DFT results

[HSE06] low quartz (SiO2), C interstitial, in its lowest form at each charge (remark: energies and stresses disagree on it; not checked against measurements): pressure coefficient of the (-1/-2) charge transition level with respect to the valence band edge = -11 meV/GPa, ∂(E_CBM − ε(-1/-2))/∂P = 116 meV/GPa
[r²SCAN-D4/SMD//B3LYP-D4 with no outer waters] reaction [GeCl4(OH)(H2O)]⁻ (octahedral, singlet) → [GeCl4(OH)]⁻ (trigonal bipyramidal, singlet) in water, balanced by liquid water (remark: not checked against measurements): standard free energy change ΔG° at 25 °C = -20.3 kJ mol⁻¹
[RPBE//r²SCAN+rVV10] bare WC(0001), ending in W, reaction Hf(NMe2)4 → C8H23HfN4* + H* (by C-H scission; Hf(NMe2)4 = tetrakis(dimethylamido)hafnium), 0.88 nm² cell (remark: not checked against measurements): reaction energy from the separated reactants to the adsorbed products = -1.42 eV
[PBEsol] polar orthorhombic (Pca21) HfO2, (101) film at -2% biaxial strain, uniform polarization reversal with the polar and spacer layers swapping roles (remark: not checked against measurements): transition-state energy for polarization switching, relative to the initial polar state = 45.5 meV per formula unit, spontaneous polarisation along c, taken as half the switched charge = 58.3 μC/cm²
[r²SCAN+rVV10 on rescaled r²SCAN geometries] VSi2 (space group P6_222, #180), H at a vacancy trap on the V sublattice (remark: not checked against measurements): base-10 logarithm of the number of vacancies per host atom needed to bind half of the hydrogen atoms at 100 °C = -7.5, base-10 logarithm of the number of vacancies per host atom needed to bind half of the hydrogen atoms at 400 °C = -4.6, base-10 logarithm of the number of vacancies per host atom needed to bind half of the hydrogen atoms at 800 °C = -3.2
[TASK] O vacancy near the interface of SiO2 on a Si0.75Ge0.25(001) layer strained to the Si lattice, 2.1 Å into the amorphous SiO2 from interface 2, at a site bonded to 2 Si (remark: one site in one model; shallow levels aren't counted): stable charge state q for EF anywhere in the Si0.75Ge0.25 band gap = 0.00 e
[r2SCAN] CaZn2Al2 (space group I4/mmm, #139) (remark: not checked against measurements): (ħω_p,a)² = 43.0 eV², ħ²ω_p² (Drude, E ∥ c) = 35.6 eV²
[scalar-relativistic PBE0] isolated system of one neutral titanium atom and one neutral rhenium atom, lowest electronic state found, head-on collision, by centre-of-mass energy (remark: not checked against measurements): distance of closest approach at 300 eV = 0.838 Å, distance of closest approach at 1000 eV = 0.625 Å, distance of closest approach at 3000 eV = 0.4473 Å